Calculated properties

Task: estimate the HISS+SOC result for the titanium molybdenum silicide Ti₃MoSi₄ (space group Cmc2₁).
Answer: average DOS within approximately ±0.4 eV of the Fermi level 0.426 states/eV per atom

Q: What does r2SCAN+SOC give for vanadium on the tantalum site in intermetallic TaWMo₃ (space group I4mm) (20% V doping)?
A: The average DOS within approximately ±0.4 eV of the Fermi level is 0.418 states/eV per atom.

Task: estimate the HSE06 result for Ge substituting for Ga in Ni2AuGa (space group P4/mmm) (1 in 8) (remark: doubtful: the average over energy may be far from the value at the Fermi level itself, and can even change the other way).
Answer: average DOS within approximately ±0.4 eV of the Fermi level 0.191 states/eV per atom

Q: What does vdW-DF3-opt1 give for CaAg6Ga4 (space group P-6m2)?
A: The average DOS within approximately ±0.4 eV of the Fermi level is 0.362 states/eV per atom.

Q: What does LDA give for the magnesium palladium bismuth antimonide Mg₄Pd₆BiSb (space group C2/m)?
A: The average DOS within approximately ±0.4 eV of the Fermi level is 0.333 states/eV per atom.

Q: What does PBEsol give for MnCo3Ru2 (space group Amm2)?
A: The average DOS within approximately ±0.4 eV of the Fermi level is 1.282 states/eV per atom and the mixing energy relative to MnRu₅ and MnCo₅ in the Amm2 structure is 37.36 meV per atom.

Task: estimate the HSE06 result for gallium on the tin site (Ga_Sn) (site 2 of 2) in silver tin antimonide AgSn₂Sb₃ (space group Cc) (1-in-12 replacement).
Answer: average DOS within approximately ±0.4 eV of the Fermi level 0.169 states/eV per atom

Task: estimate the r2SCAN result for a neutral interstitial carbon atom (Cᵢ) in intermetallic YAu₈Al₄ (space group C2/m) (periodic cell with 26 atoms).
Answer: average DOS within approximately ±0.4 eV of the Fermi level 0.293 states/eV per atom

Task: estimate the AM05 result for ordered Hf₀.₅Zr₀.₅Ge (space group R3̄m).
Answer: average DOS within approximately ±0.4 eV of the Fermi level 0.290 states/eV per atom

Task: estimate the PBEsol result for Sr2NiAgAl4 (space group Pm).
Answer: average DOS within approximately ±0.4 eV of the Fermi level 0.462 states/eV per atom

Task: estimate the HSE06 result for silver on the palladium site (Ag_Pd) in barium palladium rhodium germanide BaPdRhGe₂ (space group I4̄m2) (1-in-5 replacement).
Answer: average DOS within approximately ±0.4 eV of the Fermi level 0.498 states/eV per atom

Q: What does PBEsol give for Li substituting for Ni (site 2 of 2) in FeCoNiB3 (space group Cm) (1 in 6)?
A: The average DOS within approximately ±0.4 eV of the Fermi level is 0.482 states/eV per atom, the degree of spin polarisation around E_F is -4.07 %, the total magnetic moment per cell is 3.39 μB and the maximum local spin moment is 0.723 μB.

Task: estimate the AM05 result for platinum on the silver site (Pt_Ag) in intermetallic Au₂AgSn (space group P4/mmm) (1-in-8 replacement).
Answer: average DOS within approximately ±0.4 eV of the Fermi level 0.304 states/eV per atom

Task: estimate the rSCAN result for a neutral N interstitial in PdGa5 (space group I4/mcm) (24-atom cell).
Answer: average DOS within approximately ±0.4 eV of the Fermi level 0.232 states/eV per atom

Q: What does r2SCAN+SOC give for H substituting for N (site 6 of 6) in HfZr4NbN6 (space group P3m1) (1 in 18)?
A: The average DOS within approximately ±0.4 eV of the Fermi level is 0.301 states/eV per atom.

Task: estimate the r2SCAN+SOC result for neutral tantalum on the molybdenum site (Ta_Mo) (site 1 of 5) in intermetallic Ta₃Mo₅ (space group R3m) (periodic cell with 32 atoms).
Answer: average DOS within approximately ±0.4 eV of the Fermi level 0.584 states/eV per atom

Task: estimate the HSE12 result for intermetallic Co₃Ag (space group Pmmn).
Answer: average DOS within approximately ±0.4 eV of the Fermi level 0.273 states/eV per atom, degree of spin polarisation around E_F -15.46 % and maximum local spin moment 2.101 μB

Task: estimate the optB88-vdW result for SrIr2SnSb (space group P4/nmm).
Answer: average DOS within approximately ±0.4 eV of the Fermi level 0.599 states/eV per atom

Q: What does r2SCAN give for a neutral sulfur interstitial (Sᵢ) in manganese tin indium sulfide MnSnIn₄S₈ (space group R3m) (periodic cell with 28 atoms) (remark: not the ground state)?
A: The average DOS within approximately ±0.4 eV of the Fermi level is 0.124 states/eV per atom, the degree of spin polarisation around E_F is 37.26 %, the total magnetic moment per cell is 7.908 μB and the maximum local spin moment is 4.119 μB.

Task: estimate the PBEsol result for manganese on the iron site (Mn_Fe) (site 1 of 3) in intermetallic Fe₃Co₂Ni₃ (space group P4mm) (16.7% Mn doping) (remark: doubtful).
Answer: average DOS within approximately ±0.4 eV of the Fermi level 1.165 states/eV per atom, degree of spin polarisation around E_F -35.93 %, total magnetic moment per cell 18.1 μB and maximum local spin moment 2.578 μB

Q: What does LDA give for intermetallic Mg₃La₄Co₂ (space group P2/m)?
A: The average DOS within approximately ±0.4 eV of the Fermi level is 0.918 states/eV per atom.

Q: What does HSE06 give for intermetallic Sr₂Pd₃AuGa₄ (space group P4̄m2)?
A: The average DOS within approximately ±0.4 eV of the Fermi level is 0.413 states/eV per atom.

Q: What does r2SCAN give for a neutral molybdenum vacancy (V_Mo) in intermetallic Ta₃W₄Mo (space group R3) (periodic cell with 32 atoms)?
A: The average DOS within approximately ±0.4 eV of the Fermi level is 0.718 states/eV per atom.

Task: estimate the HSE06 result for WMoSiGe3 (space group Amm2).
Answer: average DOS within approximately ±0.4 eV of the Fermi level 0.104 states/eV per atom